Simulation summary

amorphous Ga2O3, O atom (bonded to 3 Ga at 1.85 to 2.03 Å), defect-free, quenched sample 7 by DFT (r2SCAN) (remark: such values missed their lab check; a learned potential made the glass) → ¹⁷O quadrupole coupling C_Q (eQV_zz/h) 5.98 MHz, EFG asymmetry parameter η 0.07
beta-Si3N4 [P63/m], Mg on Si's site next to Si on N's site, charge -2, spin 1/2, on the N site with 3 Si at a mean 1.74 Å, about Cs symmetry, nucleus: Si with 2 Si at 2.21 Å and 1 Mg at 2.46 Å, part of the defect and with the most spin by r2SCAN on HSE06 geometries (remark: the isotropic part lacks core polarization) → A_iso(²⁹Si) -69.6 MHz, silicon-29 dipolar hyperfine coupling constant (A∥ − A_iso)/2 -71.5 MHz
4H-SiC [P63mc], vacancy–Sc complex (Va_C–Sc_Si), 4H polytype, charge -2, spin 1/2, on the hexagonal site of C and the quasi-cubic site of Si, about Cs symmetry, nucleus: Si with 3 C at 1.90 to 1.95 Å, 2.73 Å from the atom with the most spin, mean of 2 alike by hybrid DFT (HSE06) → spin density integrated over the atom's Voronoi cell 0.208 electrons, net s-electron spin within the atom's projector augmented-wave sphere 0.030 electrons, net p-electron spin within the atom's projector augmented-wave sphere 0.072 electrons, integrated d spin density inside the atomic PAW sphere 0.005 electrons
amorphous gallium zinc oxide with an atomic Ga:Zn ratio of 1:5, O atom (neighbours Ga at 1.89 Å (which has 4 O), Zn at 1.89 Å (3 O), Zn at 2.01 Å (4 O), Zn at 2.06 Å (4 O)), quenched structure 2, no defects, broadening of 1 eV, energy axis shifted so the ZnO peak matches experiment by LAK with a full core hole on r2SCAN geometries (remark: such values missed their lab check; a learned potential made the glass) → E_onset (O K-edge, σ = 0.25 Mb) 532.38 eV, intensity-weighted mean energy of the O K-edge absorption (528–548 eV) 538.88 eV, O K-edge XAS peak position (1st of 3 peaks) 534.2 eV, absorption peak position E_peak at the O K edge (peak 2 of 3) 537.8 eV, position of the 3rd of 3 oxygen K-edge X-ray absorption peaks 543.1 eV
α-quartz SiO2(0001), bare and closed by Si–O–Si bridges, one impact of a neutral 25 eV Ar atom, at normal incidence, lateral offsets 1.66 Å from O at the top and 1.59 Å from O 0.2 Å down from the top, surface at 0 K by r2SCAN+rVV10 on r2SCAN geometries (remark: not checked against measurements; a longer run might end differently; one trajectory, not a mean) → net reaction energy of the Ar impact, relaxed slab with Ar and all ejecta at rest, against the untouched slab and free projectile 1.95 eV
CO adsorbed on the clean Ru(10-10) surface, adsorbed as the whole molecule, 1.09 per square nanometre by r2SCAN+rVV10 in VASP (remark: this method missed its lab check; may be in another magnetic state) → adsorption energy (negative if bound) -2.09 eV
pseudomorphic Pt on bare cubic TaN(100), 2 monolayers by r2SCAN+rVV10 (remark: includes a change of the substrate itself; a soft, vacancy-free slab, unlike the real crystal) → shortest interfacial bond length to substrate N 2.17 Å, mean Bader charge per first-layer atom -0.34 e, d-band center of the top layer relative to the Fermi level -1.54 eV
amorphous In-Ga oxide (In:Ga = 1:2), In atom (bonded to 4 O at 2.04 to 2.16 Å), defect-free, quenched sample 4 by HSE06 on r2SCAN geometries (remark: such values missed their lab check, which had only other elements; a learned potential made the glass) → ¹¹⁵In C_Q -222 MHz
Ge(100)-(2×1), with one H on each dimer atom, band of the antisymmetric C-H stretch of CH3 bonded to N (one mode per cell) at the reacting site after the step Ge-H* + Hf(NEtMe)4 → Ge-NEtMe* + HfH(NEtMe)3, 1.3 nm² cell by rev-vdW-DF2 (remark: not checked against measurements; the product may have lower forms) → IIR per cell (E ⊥ surface) 2.2 km/mol
HCOOH* → HCO* + OH* on Rh(111) precovered with 9.9 F atoms/nm², 1.01 nm² surface supercell by optB88-vdW//rev-vdW-DF2 (remark: the same calculation in rev-vdW-DF2 missed its lab check on clean surfaces' barriers; the layer rearranges into a higher form than its reference, and a lower one may exist) → activation barrier relative to the adsorbed reactant 1.97 eV, Ea of the reverse step, with the products adsorbed apart as the reference 0.84 eV, TS energy vs. gas-phase reactant 0.46 eV
Cl_O defect in a-In-Ga-Zn-O with a cation ratio of In:Ga:Zn = 1:3:6, site-averaged by DD-PBE0 + transition-state theory with r2SCAN prefactors (remark: a learned potential made the glass; not checked against measurements; a lower hop is often missed; one hop doesn't show how mobile it is) → log10 of the lowest-barrier Cl jump rate, s⁻¹, charge state +1, T = 100 °C -3.8, log10 of the lowest-barrier Cl jump rate, s⁻¹, charge state +1, T = 250 °C 1.1, log10 of the lowest-barrier Cl jump rate, s⁻¹, charge state +1, T = 400 °C 3.8
gas-phase oxygen transfer Rh(hfac)(CO)2 + N2O → RhO(hfac)(CO)2 + N2, hfac: hexafluoroacetylacetonate by PW6B95-D3(BJ)//ωB97X-D3(BJ) (remark: the same calculation in ωB97M-V missed its lab check on transition metals' reaction enthalpies; a species has a lower, rearranged form) → ΔHr(T = 298 K) 96.5 kJ/mol
product complex of the gas-phase protolysis InCp + HI → InI + CpH, 2S+1 = 1 by r2SCAN-D4//ωB97X-D3(BJ) (remark: not checked against measurements) → enthalpy relative to the separated reactants at 298 K -74.1 kJ/mol
wurtzite GaN, Ag atom occupying a Ga lattice site (Ag_Ga), charge -1, spin 1/2, about C3v symmetry, nucleus: Ga with 4 N at 1.92 to 1.96 Å, 1.92 Å from the atom with the most spin, mean of 3 alike by r2SCAN on HSE06 geometries → ⁶⁹Ga quadrupole coupling constant 8.98 MHz, spin density integrated over the atom's Voronoi cell -0.002 electrons
IrSi [Pnma], interstitial Ti by optB86b-vdW on r2SCAN geometries (remark: not checked against measurements; it pushes an atom of Ir off its site) → dissolution energy of Ti, referenced to bulk Ti 0.94 eV
baddeleyite (ZrO2), Ta–Al complex (Ta_Zr–Al_Zr), charge +1, spin 1/2, about C1 symmetry, nucleus: Zr with 7 O at 2.04 to 2.31 Å, 2.31 Å from the atom with the most spin by r2SCAN on HSE06 geometries (remark: a lower, rearranged state exists) → ⁹¹Zr nuclear quadrupole coupling constant (NQCC) -35.4 MHz, spin density integrated over the atom's Voronoi cell -0.013 electrons